| Crystal | System | Theory | Remark | ⁶⁷Zn quadrupole coupling constant (C_Q) [MHz] |
|---|---|---|---|---|
| a-InGaZnO4 obtained at a quenching rate of 270 K ps⁻¹ | Zn atom (bonded to 4 O and 1 H; to 5 O without the defect; 1.93 Å from the defect) at an O vacancy holding one H (charge +1; as H on metal; the missing O was bonded to 2 In and 2 Zn; nearest metals Zn at 1.7 Å, Zn at 2.0 Å, In at 2.1 Å, In at 3.0 Å and In at 3.5 Å) | HSE06 on r²SCAN geometries | such values missed their lab check; a learned potential made the glass | 24.5 |